formula  theory  interface dipole [eV]
TaN(11-20) (P-62m)/tetragonal KGa3(112) interface  r2SCAN+rVV10  1.54
orthorhombic Ni2Si(100)/SiO2(110) (I-42d) interface  r2SCAN+rVV10  -0.78
tetragonal ZnGeP2(101)/tetragonal CuAlSe2(101) interface, lattice match 2  r2SCAN+rVV10  -0.02
tetragonal NbP(001)/cubic SrTiO3(110) interface  r2SCAN+rVV10  0.61
orthorhombic BaCu2S2(001)/trigonal CaMg2Sb2(0001) interface  r2SCAN+rVV10  1.57
tetragonal CuAl2(101)/trigonal GeO2(10-11) interface  r2SCAN+rVV10  0.08
rhombohedral Sb(0001)/cubic Sc4C3(110) interface  r2SCAN+rVV10  0.85
hexagonal MgB2(10-10)/tetragonal BaAu2O4(112) interface  r2SCAN+rVV10  -1.36
tetragonal Sn(100)/cubic ZnAl2O4(111) interface  r2SCAN+rVV10  -0.68
antimonene/BiClTe van der Waals heterostructure  r2SCAN+rVV10  0.014
monoclinic Co2Al9(101)/monoclinic NdCuS2(001) interface  r2SCAN+rVV10  -0.16
chalcopyrite-type ZnSnSb2(100)/cubic InSb(100) interface, lattice match 2  r2SCAN+rVV10  -0.11